DFT results

formula & case & method & remark & reaction energy of the ligand's uptake [eV] \\
\hline
GaF3(01-12) at its fivefold site & reaction Ga(OiPr)* + F* + iPrOH(g) → Ga(OiPr)2* + HF(g) at a top Ga atom (originally bonded to 5 F), 2.01 nm² cell & rev-vdW-DF2//r2SCAN+rVV10 & not checked against measurements; a state may be metastable & 0.44 \\
CoF₂ (110) surface & reaction Co* + F* + SiCl4(g) → CoCl* + SiFCl3(g) at a top Co atom (originally bonded to 5 F), periodic surface cell, 1.25 nm² in area & r2SCAN+rVV10 & not checked against measurements & -1.00 \\
fluorinated m-HfO₂(-111) with 18.3 F/nm² & reaction Hf(OH)* + F* + H2O(g) → Hf(OH)2* + HF(g) at a top Hf atom (originally bonded to 6 F; already out on the surface, 6.3 Å from its lattice site), reconstructed surface, 1.31 nm² cell & ωB97M-V//r2SCAN+rVV10 & not checked against measurements; the surface has many rebuilt forms, and lower ones may exist; the surface is metastable, as it has a lower form & 0.13 \\
bare α-Fe2O3(01-12) & reaction Fe(hfac)2* + Hhfac(g) → Fe(hfac)3* + H* (on O) at a top Fe atom (originally bonded to 5 O), 1.35 nm² cell & rev-vdW-DF2//r2SCAN+rVV10 & not checked against measurements; a state may be metastable; crowded by its periodic images & -1.36 \\